Calculated properties

* Ba3BiBr3 in Pm-3m: r2SCAN+rVV10 density 4.58 g/cm³, E<sub>hull</sub> (compound itself excluded from the hull) 89 meV/atom, atomization energy per atom 3.96 eV/atom
* 3R-AgCrO<sub>2</sub>: r2SCAN+rVV10 enthalpy of formation -1.7 eV/atom
* Ti<sub>2</sub>Mn<sub>3</sub>Ga in C2/m: DFT (r2SCAN) mean atomic volume 15 Å3/atom
* YPdAu<sub>4</sub> in R3m: DFT (r2SCAN) computed bandgap energy 0.0 eV
* MgMoB3 in Cmcm, no spin: DFT (r2SCAN) density 5.29 g/cm³, atomization energy per atom 5.47 eV/atom, total density of states (TDOS) at E<sub>F</sub> 0.24 per eV per atom
* LaPaO4 in I41/amd: DFT (r2SCAN) density 8.57 g/cm³, E<sub>hull</sub> (compound itself excluded from the hull) 35 meV/atom
* Co<sub>2</sub>SnSe<sub>4</sub> in P-42m: DFT (r2SCAN) enthalpy of formation -0.3 eV/atom
* YScF<sub>6</sub> in Imma: DFT (PBE) enthalpy of formation -4.0 eV/atom
* Ag2RuNbO6 in C2, double counting: following, kelvin: 600: PBEsol+DMFT at 600 K magnetic-ion share of the DMFT DOS at the gap edge where that share is smaller (0 if gapless or if a wide band sets the gap) 23 %
* Ti2Ni2In in P42/mnm: DFT (r2SCAN) mean atomic volume 15 Å3/atom
* RbCr2F6 in Fd-3m: DFT (PBE) net spin moment 0.8 μB per atom
* ZnBeS<sub>2</sub> in I-42d: hybrid DFT (HSE06) computed smallest direct band-gap energy E<sub>g</sub>,dir 4.15 eV